r²SCAN+rVV10 predicts that interstitial O in Ge4SeS3 (space group P-1) (an ordered alloy) has a Bader charge on O for defect charge state q = 0 of -1.26 e and a Bader charge on O for defect charge state q = -2 of -1.29 e.
r²SCAN+rVV10 gives the O_i defect in monoclinic diarsenic triselenide (space group #14) (remark: the guest may have taken a host atom's site) a Bader charge on O for defect charge state q = +2 of -1.16 e.